Computed values

When TaMoN (P4/nmm) is calculated with r²SCAN with spin–orbit coupling (remark: The undoped crystal's own electrons and holes change the coefficient by 10 μV/K or more up to 10²¹ per cm³ at 300 K, up to 10²¹ at 600 K and up to 10²¹ at 900 K, and the second set's often at heavier doping and lower temperature too. Those values hang on the overlap, and on giving electrons and holes the same relaxation time. r2SCAN can close a real gap. HSE06 gives these bands no gap), the ratio of a-axis electrical conductivity to relaxation time at 300 K without doping is 860 ×10¹⁸ per Ω m s, the ratio of a-axis electrical conductivity to relaxation time at 600 K without doping is 850 ×10¹⁸ per Ω m s, the ratio of a-axis electrical conductivity to relaxation time at 900 K without doping is 830 ×10¹⁸ per Ω m s, the ratio of c-axis electrical conductivity to relaxation time at 300 K without doping is 78 ×10¹⁸ per Ω m s, the ratio of c-axis electrical conductivity to relaxation time at 600 K without doping is 80 ×10¹⁸ per Ω m s and the ratio of c-axis electrical conductivity to relaxation time at 900 K without doping is 82 ×10¹⁸ per Ω m s. We ran HSE06 with spin–orbit coupling on n-type conduction in LaMg2TaN4 (lanthanum magnesium tantalum nitride) (Pmn21) and found that its Seebeck coefficient α for a doping density of 1e+18/cm³ at 600 K is -500 uV/K, its Seebeck coefficient α for a doping density of 1e+19/cm³ at 600 K is -304 uV/K and its Seebeck coefficient α for a doping density of 1e+20/cm³ at 600 K is -128 uV/K.